DFT results

Formula  Space group  Method  Result
Gd2YMg3RhIr2  Amm2  r²SCAN  ρλ figure of merit along the worst transport axis 35.6 ×10⁻¹⁶ Ω m²
tetragonal AgAlGeO₄  I-4  r²SCAN  effective mass of electrons 0.41 mₑ
tetragonal NaOsCl₆  P4₂/m  r2SCAN+rVV10  site-averaged Os spin moment (incl. induced contributions) 3 μ_B
AgScI4  P2/m  r2SCAN with spin–orbit coupling  spin splitting ΔEVB 0.00 meV; linear spin-splitting coefficient for holes 0.00 eV Å; conduction-electron spin splitting 0.00 meV; k-linear conduction-band spin-splitting coefficient 0.00 eV Å